DFT results

| Compound | Space group | Case | Theory | Remark | Result |
|---|---|---|---|---|---|
| CeTe3 | - | sheet | WC | doubtful | DOS within ~0.2 eV of EF 1.510 states/eV per atom; near-EF spin polarization 79.99 % |
| ordered Ta0.5Nb0.5W | P2/m | under uniaxial strain of -3% in the [100] direction | DFT (PBEsol) | - | DOS within ~0.2 eV of EF 0.657 states/eV per atom; E_strain 11.12 meV per atom; uniaxial stress (tension positive) -7.913 GPa |
| bcc Mg | - | - | revPBE | - | DOS within ~0.2 eV of EF 0.420 states/eV per atom; mean magnitude of the group velocity on the Fermi surface 11.60 10⁵ m/s |
| La5N4Sb | C2/m | biaxially strained by -0.5% in the (010) plane | DFT (PBEsol) | - | DOS within ~0.2 eV of EF 0.188 states/eV per atom; E_strain 0.457 meV per atom; direction-averaged in-plane stress σip (positive for tension) -0.506 GPa |
| Ag2As2Sr | P4/nmm | - | SCAN | - | DOS within ~0.2 eV of EF 0.282 states/eV per atom |
| WReS4 | Cm | +3% biaxial strain in the (100) plane | DFT (LDA) | doubtful: the average over energy may be far from the value at the Fermi level itself, and can even change the other way | DOS within ~0.2 eV of EF 0.474 states/eV per atom |
| Mo2W | Fmmm | - | DFT (LDA) | - | DOS within ~0.2 eV of EF 0.558 states/eV per atom; mean magnitude of the group velocity on the Fermi surface 7.557 10⁵ m/s |
| AuBi3 | P4/mmm | under 2 GPa | DFT (PBE) | - | DOS within ~0.2 eV of EF 0.457 states/eV per atom; mean magnitude of the group velocity on the Fermi surface 11.08 10⁵ m/s |